First-principles data

Crystal & Symmetry & Case & Method & Remark & Result & observed \\
\hline
AlBNAs & P3m1, no. 156 & - & GGA-PBEsol & - & orientationally averaged effective hole mass (harmonic average) 0.314 m_0 & - \\
Cu$_2$CsI$_3$ & Cmcm, no. 63 & +1.5% biaxial strain in the (010) plane & GGA-PBEsol & - & orientationally averaged effective hole mass (harmonic average) 1.113 m_0; E$_{strain}$ 1.328 meV per atom; avg. in-plane stress (+ = tension) 0.426 GPa & - \\
Ga$_4$P$_3$As & Amm2, no. 38 & at 6 GPa & PBE+D3 & - & orientationally averaged effective hole mass (harmonic average) 0.199 m_0 & - \\
4H-zinc sulphide & - & - & r²SCAN & - & orientationally averaged effective hole mass (harmonic average) 0.438 m_0 & ZnS (phase not stated): hole mass = 0.58 m_e (300 K, zincblende and wurtzite not distinguished) \\
monoclinic ZrO2 & P21/c & +3.6% shear strain between [010] and [001] & GGA-PBEsol & doubtful: the differences between the cells may be largely numerical noise or rounding & orientationally averaged effective hole mass (harmonic average) 2.442 m_0 & - \\
Au3Cu5O4 & C2 & - & r²SCAN & - & orientationally averaged effective hole mass (harmonic average) 0.420 m_0 & - \\
thortveitite-type lutetium pyrosilicate & - & - & mBJ & doubtful & orientationally averaged effective hole mass (harmonic average) 3.443 m_0 & - \\
Ge$_7$Si$_9$ & Pm, no. 6 & +1.2% biaxial strain in the (010) plane & GGA-PBEsol & - & orientationally averaged effective hole mass (harmonic average) 0.149 m_0; E$_{strain}$ 3.612 meV per atom; avg. in-plane stress (+ = tension) 2.214 GPa & - \\